Calculated properties

Task: estimate the PET-OMat-S (machine-learned potential) result for orthorhombic GaAl2As2Sb(010) surface (space group No. 44) (d_slab = 18.5 Å).
Answer: surface energy 0.71 J/m2

Q: What does MACE-MPA-0 (machine-learned potential) give for a Br(Cl) center (2-fold site) in triclinic H4CdCN2OCl2 (space group No. 2) (sublattice concentration 1/8) (remark: doubtful: it includes the strain energy of another functional's geometry)?
A: The substitution energy is 0.33 eV.

Q: What does optPBE-vdW give for orthorhombic Cd2GeAs4 (space group No. 62) (remark: doubtful: it includes the strain energy of another functional's geometry)?
A: The formation energy is -0.06 eV/atom.

Task: estimate the PBEsol+SOC result for infinite-layer SrCuO2 (space group P4/mmm).
Answer: density of states within about 0.4 eV of the Fermi level 0.230 states/eV per atom